[one-shot HSE06 on r²SCAN+rVV10 orbitals and geometries] T-phase (P42/nmc) ZrO2 (110) film with 6 layers of metal ions and vacuum on both sides, indexed with a = 3.6 Å, b = 3.6 Å, c = 5.2 Å, coverage of 1 NH3 per 26 Å² on each surface (remark: not checked against measurements; the bare film is only metastable; it may have no barrier to the lower form; only metastable): ΔE per adsorbed NH3 with respect to the clean film (negative when adsorption is favored) = -0.916 eV
[PBEsol on r²SCAN+rVV10 geometries] free-standing (011) slab of polar orthorhombic (Pca21) Hf0.5Zr0.5O2 with 8 cation layers, polar direction c, Hf/Zr/Hf/Zr plane sequence, each surface loses 1 O and gains as many NH per 37 Å² cell (remark: not checked against measurements; includes the effect of the field from its faces' net charge; the bare film is only metastable; it may have no barrier to the lower form; only metastable): ΔE_rxn of the bare slab with NH3, evolving H2O, per O exchanged for NH (negative if exothermic) = 0.969 eV